{"formula": "YScInN3", "sg": "C2", "case": "Pb substituting for In (site 1 of 2), 1 in 6", "xc": "r2SCAN+rVV10", "theoretical widest DOS gap near the Fermi level EF [eV]": 0.730, "theoretical gap between the highest occupied and lowest unoccupied levels [eV]": 0.072}
{"formula": "tetragonal GaAl₃P₂As₂", "sg": "P-4m2", "case": "neutral aluminum-on-arsenic antisite, 32-atom cell", "xc": "DD-RSH-CAM", "theoretical widest DOS gap near the Fermi level EF [eV]": 0.477, "theoretical gap between the highest occupied and lowest unoccupied levels [eV]": 0.000, "largest local spin magnetic moment μ_spin [μ_B]": 0.000}